monoclinic Sr9CaSi6 (strontium calcium silicide) (space group C2/m, No. 12), Ba(Sr) (4-fold site), site fraction 1/18; HSEsol; electronic DOS in a window of about ±0.4 eV centered on the Fermi energy 0.318 states/eV per atom